Simulation summary

crystal, symmetry, system, method, remark, result, measured
C₂H₁₀N₂Se₅, P2₁2₁2, -, HSE06+D3(BJ), -, mean electron effective mass 1.33 m_e, -
ScBi2AlGaN5, Cm, on the lattice of ScIn2AlGaN5, PBEsol, -, density of states within about 0.2 eV of the Fermi level 0.104 states/eV per atom, -
WPt2S4Se2, P3m1, -, rev-vdW-DF2, -, density of states within about 0.2 eV of the Fermi level 0.136 states/eV per atom, -
IrKO₂, P3̄m1, -, HSE06, -, calculated smallest direct gap 3.612 eV; shear modulus (Hill average) 55.64 GPa; Young's modulus (Hill average) 145.5 GPa; elastic constant C11 269.4 GPa; elastic constant C12 96.09 GPa; elastic constant C13 40.99 GPa, -
LuYN₂, P3̄m1, +1.2% biaxial strain parallel to (0001), PET-MAD-S 1.6 (machine-learned potential), -, volume 14 Å³/atom, -
ZnMg₄SeTe₄, I4̄m2, -, r2SCAN, -, hole mass (harmonic mean over directions) 0.497 m_e, -
Co₇Mn, P6̄m2, -, PBEsol, doubtful, volume 10 Å³/atom, -
GaMn₃Hf₂, R3̄m, -, r2SCAN, -, density of states within about 0.2 eV of the Fermi level 0.781 states/eV per atom, -
Kr, P6₃/mmc, at 0.5 GPa, HSE06+BSE, -, binding energy of the lowest direct exciton 1.669 eV; energy of the lowest bright exciton 7.032 eV; refractive index at 589 nm with excitons 1.539, "Kr (fcc, Fm-3m) at ambient pressure: exciton binding energy = 1.53 eV (Wannier series Rydberg from n>1 states; n=1 exciton deviates, exciton series spectra); Kr (solid, Fm-3m) at ambient pressure: refractive index = 1.367 (at 589 nm, 67 K)"
In₃Pd₄, R3̄, +1.5% [11̄00] uniaxial strain, r2SCAN, -, "density of states within about 0.4 eV of the Fermi level 0.347 states/eV per atom; energy relative to the unstrained cell 0.808 meV/atom; uniaxial stress, positive in tension 1.003 GPa", -
IrCuCs₂Cl₆, Fm3̄m, -, HSE06, -, mean electron effective mass 0.39 m_e, -
MoMg₃N₄, Pmn2₁, "+1.5% equibiaxial strain in (010), other strain components zero", PBEsol, doubtful, hole mass (harmonic mean over directions) 1.740 m_e, -
Hf₂PbBaO₆, Pmm2, -, vdW-DF-cx, -, calculated band gap 3.5 eV, -
SiGeO₄, I4̄, [100]–[001] shear strain: +1.8%, PBEsol, -, mean electron effective mass 0.55 m_e, -
La5SbBi4, I4/m, -, HSE06, -, density of states within about 0.2 eV of the Fermi level 0.076 states/eV per atom, -
FePdSrAs₂, F222, "+2.4% strain along the [001] axis, no transverse cell relaxation", PBEsol, -, mean distance to the nearest neighbour 2.625 Å; shortest distance from Sr to its first shell of neighbours 3.318 Å; longest distance from Sr to its first shell of neighbours 3.535 Å, -